Computed values

At the MACE-MPA-0 (machine-learned potential) level, Hg3 S6 Se2 Zn5 (space group P3m1) shows an elastic constant C44 of 17.65 GPa, a Poisson's ratio (Hill average) of 0.333, a longitudinal speed of sound in a polycrystal of 3.798 km/s, a transverse speed of sound in a polycrystal of 1.902 km/s and an elastic Debye temperature of 222.0 K.